Computed values

Within r²SCAN, YFeOs (P4<sub>1</sub>22) is found to have a formation energy of -0.2 eV/atom. Within r2SCAN+rVV10, CdGeN2 (I-42d) is found to have a volume of 13 Å³/atom. Within r2SCAN+DMFT at 600 K, paramagnetic, Na<sub>2</sub>MnN<sub>2</sub> (Ibam) (double counting: following, bands: r2scan, kelvin: 600) is found to have a paramagnet's gap by DMFT of 0.0 eV, a mass enhancement by DMFT of 1.40, an electronic heat capacity coefficient γ by DMFT, per formula unit of 7.3 mJ/(mol K²), a paramagnet's largest lasting local moment along one axis by DMFT of 0.30 μB and a largest instantaneous local moment along one axis by DMFT of 1.83 μB. chalcopyrite MgSiAs2 (I-42d) was studied in HSE06, where its formation energy equals -0.4 eV/atom.